Computed values

According to PBEsol, Sn2SiC (Cm) has a formation energy from the elements of 0.55 eV/atom. At the PBE level, rhombohedral KAgO (#160) (remark: doubtful: the result may have an error that comes from the set-up or the analysis) shows an average K-site bond length (first coordination sphere) of 3.068 Å.